Calculated properties

Crystal	Symmetry	Case	Method	Remark	Result	lab value
yttrium bismuth selenide YBi3Se6	R-3, no. 148	-	r²SCAN+rVV10	-	formation energy -0.77 eV per atom	-
AgAlGeTe4	I-4, no. 82	-	r²SCAN+rVV10	-	formation energy -0.25 eV per atom	-
hafnium tin oxide HfSn2O4	P42/mbc, no. 135	(100) face	r²SCAN+rVV10	-	surface energy 0.49 J/m²	-
holmium tungsten oxide Ho6WO12	R-3, no. 148	-	r²SCAN	-	density 9.03 g/cm³; energy above competing phases -15 meV/atom	-
A15 Ta3Sb	-	-	anisotropic Eliashberg theory in r²SCAN	-	superconducting temperature by anisotropic Eliashberg theory in r2SCAN 0.2 K	superconducting temperature 0.72 K (A15)
θ-Ni2Si	P63/mmc, no. 194	-	r²SCAN	-	shear modulus 68 GPa; Young's modulus 186 GPa	Ni2Si (Pnma): Young's modulus 160.88 GPa
Ba3CrSe5	P63/mcm	-	r²SCAN	-	formation energy -1.78 eV per atom	-
MgCd2Se2S	Cmc21	temperature: 300, mass of: Cd, mass: 200.6	Boltzmann equation in the hybrid HSE06, with Cd's mass set to 200.6	-	share of the lattice thermal conductivity that is tunnelling between modes at 300 K by the Boltzmann equation in HSE06, with one element's mass changed 1.00 %; share of the heat-carrying phonons' scattering that is by four-phonon collisions at 300 K by the Boltzmann equation in HSE06, with one element's mass changed 17.0 %; free path beyond which half of the heat is carried at 300 K by the Boltzmann equation in HSE06, with one element's mass changed 227.7 nm; lattice thermal conductivity along a at 300 K by the Boltzmann equation in HSE06, with one element's mass changed 4.23 W/(m K); lattice thermal conductivity along b at 300 K by the Boltzmann equation in HSE06, with one element's mass changed 4.39 W/(m K); lattice thermal conductivity along c at 300 K by the Boltzmann equation in HSE06, with one element's mass changed 4.84 W/(m K)	-
Tb(SH)S	P21/m, no. 11	-	r²SCAN+rVV10	-	density 4.90 g/cm³; energy above competing phases 4 meV/atom	-
CuGa3As2Se2	P-4m2, no. 115	-	r²SCAN+rVV10	-	bulk modulus 74 GPa	-
(011)-oriented post-perovskite NaIrO3 surface	-	-	r²SCAN	-	surface energy 0.90 J/m²	-
Ra8Ga8O19	C2/m	-	HSE06	-	calculated least direct gap 2.65 eV	-
Sc-Cu-In compound ScCu4In	F-43m, no. 216	-	r²SCAN	-	volume 14.4 Å³ per atom	-
trirutile-type MgTa2O6	-	-	DD-r²SCANH with spin-orbit coupling	-	excess of the least direct gap over the band gap by DD-r2SCANH 0.04 eV	-
calcium terbium sulfide CaTb2S4	I-42d, no. 122	-	r²SCAN, without spin-orbit coupling, averaged at 300 K, over all directions	-	mean hole mass 0.96 mₑ	-
CaAl2P2	P63/mmc	-	G0W0@r²SCAN, with spin-orbit coupling where it matters, at 300 K	-	density-of-states mass of the holes by G0W0 0.44 mₑ	-
Fe-Ni compound Fe5Ni4	I4/mmm, no. 139	-	r²SCAN	-	density 8.43 g/cm³; energy above competing phases 9 meV/atom; cohesive energy 4.75 eV/atom; states at Fermi level 0.64 per eV per atom	-
BeGeSbP	Cc	-	r²SCAN	-	net magnetic moment 0.00 μB per atom	-
strontium neodymium bismuth oxide Sr2NdBiO6	P21/c, no. 14	-	HSE06	4f levels left out	calculated band gap 3.57 eV	-
cadmium zinc telluride CdZnTe2	I-42d, no. 122	-	r²SCAN	-	density 5.67 g/cm³; energy above competing phases 5 meV/atom; cohesive energy 2.33 eV/atom	-
FeB-type HfB	-	-	GGA-PBEsol	-	net magnetic moment 0.00 μB per atom	-
barium hafnium oxide Ba2Hf7O16	R-3, no. 148	-	r²SCAN, at 300 K with vibrations	-	volume at 300 K with vibrations by r2SCAN 13.06 Å³ per atom	-
La-Au-Al compound LaAu2Al3	C2/m, no. 12	-	r²SCAN	-	bulk modulus 103 GPa	-
sodium erbium titanium oxide NaErTi2O6	Pmn21, no. 31	(210) face	r²SCAN	-	surface energy 1.19 J/m²	-